Calculated properties

Within DFT-r2SCAN, orthorhombic PbHgSTe (space group No. 25) is found to have a crystallographic density D_x of 6.622 g/cc, a ⟨d_NN⟩ of 2.789 Å, a unit-cell parameter a of 4.507 Å, a length of lattice vector b of 4.794 Å, a c-axis lattice parameter of 13.18 Å and a mean distance d_avg of the 4 nearest atoms from the Pb site of 2.922 Å. Within DFT-PBEsol, hexagonal ZrNi2Ge (space group No. 194) is found to have a min. optical phonon freq. at Γ (imag. as negative) of 116.0 cm⁻¹, a phonon-limited basal-plane resistivity at 300 K of 24.19 uOhm cm, a phonon resistivity ρ_ph parallel to c at T = 300 K of 90.20 uOhm cm, a λ_e-ph of 0.389 and an electron MFP at 300 K of 5.682 nm. Within DFT-PBEsol, tetragonal Nb5Cu (space group No. 123) is found to have a room-temperature resistivity of 23.8 uOhm cm. Within DFT-PBEsol, Hf2ZrTaN4 (space group Pmm2) is found to have a compression modulus of 294 GPa. tetragonal ZrRh2Pd (space group No. 123) was studied in DFT-HSE06, where its c13 equals 165.7 GPa, its c33 equals 330.2 GPa, its c44 equals 132.6 GPa, its Poisson's ratio (Voigt–Reuss–Hill average) equals 0.286, its polycrystalline longitudinal sound velocity equals 5.761 km s⁻¹ and its transverse acoustic velocity v_T in polycrystalline form equals 3.153 km s⁻¹. Within SCAN0, hexagonal LiNbTe2 (space group No. 194) is found to have a cell volume per atom of 22.2 Å^3/atom. Within SevenNet-l3i5+D3(BJ) (machine-learned potential), triclinic NbOIBr (space group No. 1) is found to have a compression modulus of 30 GPa. Within DFT-HSE06, VRu2Si (space group Fm-3m) (at 10 GPa) (remark: not the ground state) is found to have a DOS within ~0.2 eV of E_F of 0.403 states/eV per atom, a DOS spin polarization near E_F of 99.75 % and a largest on-site spin moment of 1.104 μ_B. tetragonal PbZnSn2Sb4 (space group No. 82) (P = 4.5 GPa) was studied in PET-OMat-S (machine-learned potential), where its cell volume per atom equals 33.5 Å^3/atom. Within DFT (LDA), monoclinic Fe2Bi2O7 (space group No. 12) is found to have a magnetization M of 0.55 Bohr magnetons per atom. Within DFT-PBEsol, monoclinic Ga2ScAsS3 (space group No. 8) (remark: doubtful) is found to have an ε_∞ (isotropic average) of 7.195 and a zero-frequency electronic refractive index (directional average) of 2.682. Within DFT-HSE06, A15 Ta3Au ((001) in-plane biaxial strain of -0.5%) (remark: without LO-TO splitting) is found to have a top zone-centre optical mode of 254 cm⁻¹.